## rhombohedral ZnNaSH (space group R-3m)
optB88-vdW results
volume: 16.7 Å³ per atom

## tetragonal Ga2V2Y (space group I4/mmm)
OFR2 results
density of states within about 0.2 eV of the Fermi level: 0.952 states/eV per atom